{"compound": "cubic perovskite SnCsBr3", "method": "PET-OMat-S (machine-learned potential)", "volume [Å³/atom]": 41.1}